compound, space group, functional, average QTAIM charge of Tl [e], average QTAIM charge of Pt [e], average QTAIM charge of Sn [e], average QTAIM charge of S [e]
Pt3 S6 Sn1 Tl2, P3̄m1, r2SCAN meta-GGA, 0.64, 0.21, 1.60, -0.58